Computed values

- chromium boride Cr5B3 (space group I4/mcm): PBE+D3 net magnetic moment μ 0.0 μB/atom
- monoclinic cupric fluoride (space group P2_1/c): PET-OMATPES (a learned potential that was trained on r²SCAN), at its own relaxed structure and not DFT's ΔEf -1.8 eV/atom; vs measured: formation enthalpy -538.9 kJ/mol (monoclinic, 298 K)
- c-trizirconium tetranitride (space group I-43d): OFR2 calculated Eg^dir 0.86 eV; vs measured: band gap 1.6 eV (cubic Th3P4 type, direct; spectroscopy combined with theory, soft X-ray spectroscopy)
- sursassite Mn2Al3Si3O11(OH)3: DFT-LDA bulk modulus 156 GPa
- Bi2Mo3O12 (dibismuth trimolybdenum dodecaoxide) (space group P2_1/c), at the r2SCAN+rVV10 geometry: r2SCAN meta-GGA (remark: of the electrons alone, at long wavelengths) refraction index 2.29, birefringence 0.149
- calcium metagermanate perovskite (space group Pnma): HSEsol calculated energy band gap 4.2 eV
- Ta3N5 (space group Cmcm): B3LYP (remark: the highest polar mode's) νTO(Γ) 848 cm^-1
- hcp yttrium: revPBE+D3 P-wave velocity 4.07 km/s, transverse sound velocity 2.42 km/s, ΘD 253 K; vs measured: longitudinal speed of sound 4280 m/s (α), transverse speed of sound 2420 m/s (α), Debye temperature 258 K (α, from elastic constants, value at 0 K)